First-principles data

the θ-CuAl2(001) slab with one Pt atom substituted at the Cu site 3.5 Å below its Al-terminated surface was studied in r²SCAN+rVV10 on rescaled rev-vdW-DF2 geometries (remark: the same calculation in rev-vdW-DF2 missed its lab check on pure metals), where its Pt_Cu defect formation energy with chemical potentials from solid Pt and solid Cu equals -1.90 eV.
substitutional silver on an tungsten site in a-Ta40W35Si25 (arithmetic mean over sites) was studied in PBEsol on r²SCAN geometries (remark: not checked against measurements; a learned potential made the glass; only 2 sites gave a value), where its substitutional formation energy referenced to bulk Ag and bulk W equals 0.97 eV.
Within r²SCAN+rVV10 on rescaled rev-vdW-DF2 geometries, the Mo3Si(110) slab with one Sb atom substituted at the Mo site 0.6 Å below its Si-terminated surface (antimony relaxes away from the ideal site) (remark: the same calculation in rev-vdW-DF2 missed its lab check on pure metals) is found to have an E_form(Sb_Mo) with respect to SbH3(g) − 3/2 H2(g) and solid Mo of -0.74 eV and a segregation energy ΔE_seg referenced to a like site 4.1 Å beneath the surface (negative values favour this site) of -2.55 eV.
Within BEEF-vdW on rescaled rev-vdW-DF2 geometries, the Cu(100) slab with a single Ag-for-Cu substitution at 3.6 Å depth (remark: the same calculation in rev-vdW-DF2 missed its lab check on pure metals) is found to have an Ag_Cu defect formation energy with chemical potentials from solid Ag and solid Cu of 0.43 eV and a segregation energy ΔE_seg referenced to a like site 5.4 Å beneath the surface (negative values favour this site) of 0.00 eV.